compound; symmetry; case; theory; unit-cell parameter a [Å]; unit cell dimension c [Å]; average of the 18 shortest interatomic distances from the doping site [Å]; lattice volume change on a per-atom basis [%]
Al2CaNi3; P6/mmm, No. 191; strontium substitutional on calcium, substituted fraction x = 1/6; DFT-r2SCAN; 5.267; 3.753; 3.201; 0.976